| crystal | space group | system | method | remark | formation energy relative to the most stable B site [eV] |
|---|---|---|---|---|---|
| Al (aluminum) | Fm3̄m, cubic | lattice vacancy neighboring an interstitial boron atom (Vac(Al)–Bᵢ) | DFT (PBEsol) | not checked against measurements | 0.80 |